Crystal	Space group	System	Functional	Remark	Result	observed
KNa2AsO4	I-42m	(100) surface, 11.5 Å film	DFT (LDA)	-	electron affinity 3.09 eV	-
TiO<sub>2</sub>-B	-	(1 0 0) facet, d<sub>slab</sub> = 11.6 Å	DFT (LDA)	doubtful: the cell's symmetry or starting geometry may have kept it from a lower structure	electron affinity 4.79 eV	TiO2 (phase not stated): electron affinity = 4.1 eV (from conduction band minimum versus vacuum)
Sb<sub>2</sub>Se<sub>3</sub>	Pnma	2D sheet, 1L	PBE+D3(BJ)	-	electron affinity 4.36 eV	Sb2Se3 (Pnma): electron affinity = 4.15 eV
ReW<sub>2</sub>O<sub>9</sub>	P-3m1	-	MACE-MPA-0 (machine-learned potential)	-	shear modulus (VRH average) 111.0 GPa; Hill-averaged Young's modulus 282.0 GPa; ω<sub>max</sub>(Γ) of the simulation cell 989.2 1/cm; alloy formation enthalpy from the Pm-3m parent compounds ReO<sub>3</sub> and WO<sub>3</sub> 13.97 meV per atom; Voigt-Reuss-Hill Poisson ratio ν<sub>VRH</sub> 0.270; polycrystalline longitudinal sound velocity 7.178 km/s	-
T′-La<sub>2</sub>CuO<sub>4</sub>	I4/mmm	(1 0 0) facet, d<sub>slab</sub> = 4.0 Å	DFT-r2SCAN	doubtful: it includes the strain energy of another functional's geometry	specific surface energy 1.09 J/m²	-
Sc<sub>3</sub>InGaN<sub>5</sub>	R3m	-	DFT (LDA)	-	reciprocal of the direction-averaged inverse hole effective mass 0.595 m_e; shear modulus (VRH average) 118.1 GPa; Hill-averaged Young's modulus 301.0 GPa; ω<sub>max</sub>(Γ) of the simulation cell 656.5 1/cm; alloy formation enthalpy from the R-3m parent compounds Sc<sub>3</sub>In<sub>2</sub>N<sub>5</sub> and Sc<sub>3</sub>Ga<sub>2</sub>N<sub>5</sub> 10.97 meV per atom; Voigt-Reuss-Hill Poisson ratio ν<sub>VRH</sub> 0.275	-
RhCo2	P-3m1	-	DFT-PBE	-	bulk elastic modulus 215 GPa	-
Sc6InGaAl4N12	P-1	-	PET-OMat-S (machine-learned potential)	-	mean atomic volume 10.5 Å3/atom	-
HfZrTi<sub>2</sub>Nb<sub>2</sub>N<sub>6</sub>	C2	-	SCAN	-	average DOS within approximately ±0.4 eV of the Fermi level 0.373 states/eV per atom	-
PtSn4	Ccce	(001) surface, 9.8 Å film	PET-OMat-S (machine-learned potential)	-	specific surface energy 0.54 J/m²	-
AgIn	Pm	Cd-for-Ag substitution (next to 6 Ag and 6 In), with 10% cadmium	DFT-PBEsol	-	average DOS within approximately ±0.4 eV of the Fermi level 0.321 states/eV per atom	-
Ta2O5	Cmmm	-	DFT-PBEsol	-	cell parameter a 3.829 Å; b lattice parameter 12.98 Å; c-axis lattice parameter 3.850 Å; ρ<sub>calc</sub> 7.670 g/cm^3; mean nearest-neighbour (NN) spacing 1.928 Å; shortest interatomic distance d<sub>min</sub> 1.895 Å	Ta2O5 (tetragonal (high)): density = 8.5 g/cm³
ordered W<sub>0.5</sub>Mo<sub>0.5</sub>Si<sub>2</sub>	P2<sub>1</sub>/m	neutral W monovacancy, calculated in a cell of 24 atoms	DFT (LDA)	-	average DOS within approximately ±0.4 eV of the Fermi level 0.107 states/eV per atom	-
PbSiGeC	I2<sub>1</sub>2<sub>1</sub>2<sub>1</sub>	-	DFT-PBE	doubtful: it includes the strain energy of another functional's geometry	formation energy 0.59 eV per atom	-
AsSbSTe<sub>2</sub>	-	neutral Sb monovacancy in a sheet, +1.6% equibiaxial in-plane strain on a 35-atom cell, with the pure elements as reservoirs	DFT-PBE	-	E<sub>form</sub> 1.27 eV	-
YZnGaO4	R3m	In substituting for Zn, 1 in 4	vdW-DF2	doubtful: it includes the strain energy of another functional's geometry	substitution energy E<sub>sub</sub> 1.52 eV	-